DFT results

We ran r²SCAN+D3(BJ) on HfPt2S2Se4 (space group C2/m, #12) (remark: doubtful) and found that its mean electron mass is 0.74 m_e.
We ran PBEsol on Sr2Sc2Ag2TeSe5 (space group Cm, #8) and found that its mean electron mass is 0.75 m_e.
We ran PBEsol+D3(BJ) on Zn3SiGe2P6 (space group C2, #5) and found that its mean electron mass is 0.18 m_e.
When ZnMoO4 (space group C2/c, #15) is calculated with vdW-DF2, the mean electron mass is 4.24 m_e.
We ran r2SCAN on CdGa2HfO6 (space group P-3m1, #164) and found that its mean electron mass is 0.31 m_e.
We ran r²SCAN+rVV10 on a sheet of La2GeI2 (space group P-3m1) (1 layer) and found that its mean electron mass is 0.30 m_e.
When Ga2GeTe (space group I-42d) is calculated with PBEsol (remark: doubtful: the gap is so narrow that the bands may be inverted), the mean electron mass is 0.02 m_e.
We ran PBEsol on BaAgSbSe3 (space group P2_1/m, #11) and found that its mean electron mass is 0.26 m_e.
Measurements on SnO2 (P42/mnm) find an electron mass of 0.3 m_e (density-of-states). When SnO2 (space group P6_3/mmc, #194) is calculated with HSE06, the mean electron mass is 0.30 m_e.
We ran SCAN on ZnCdGe2O6 (space group R3, #146) and found that its mean electron mass is 0.22 m_e.
We ran r2SCAN on Cu3VSSe3 (space group R3m, #160) and found that its mean electron mass is 1.66 m_e.
We ran LDA on CaFAt (space group P4/nmm, #129) and found that its mean electron mass is 0.23 m_e.
When Gd3CuO6 (space group P-1) is calculated with r2SCAN, the mean electron mass is 1.99 m_e.
When LaYCu2S2Te2 (space group Pc) is calculated with optB88-vdW, the mean electron mass is 0.34 m_e.
When Fr3OI (space group P6_3/mmc, #194) is calculated with TM, the mean electron mass is 0.27 m_e.
When In2AlGa3P4As2 (space group C2, #5) is calculated with r2SCAN, the mean electron mass is 0.11 m_e.
We ran HSE06 on Hg2SiTe4 (space group I-42m, #121) and found that its mean electron mass is 0.13 m_e.
When Sr4PbSe5 (space group I4/m, #87) is calculated with BEEF-vdW, the mean electron mass is 0.26 m_e.
We ran rSCAN on a sheet of InS and found that its mean electron mass is 0.25 m_e.
When Zn3S2Te (space group Imm2, #44) is calculated with LDA, the mean electron mass is 0.11 m_e.
When Cd4Hg2Se5Te (space group Cm, #8) is calculated with r2SCAN (remark: doubtful: the gap is so narrow that the bands may be inverted), the mean electron mass is 0.04 m_e.
We ran HISS on Ga5P2AsSb2 (space group Imm2, #44) and found that its mean electron mass is 0.11 m_e.
When Li3Ba3SbBi2 (space group P-62m, #189) is calculated with PBEsol, the mean electron mass is 0.24 m_e.
We ran r2SCAN on GaBP2 (space group Cmmm) and found that its mean electron mass is 0.22 m_e.